Computed values

r2SCAN+rVV10 run on hydroxylated monoclinic HfO2(-111), with 2.3 terminal OH and 2.3 bridging OH per nm², band of the O-H stretch of hydrogen-bonded OH bonded to two Hf (one mode per cell) at the reacting site before the step OH* + MeSO3H → O3SMe* + H2O, 1.3 nm² cell finished: average length of the stretching bonds = 0.997 Å, Cartesian spring constant between the bonded atoms along the internuclear axis = 34.0 eV/Å², H-bond length d(H···O) = 1.73 Å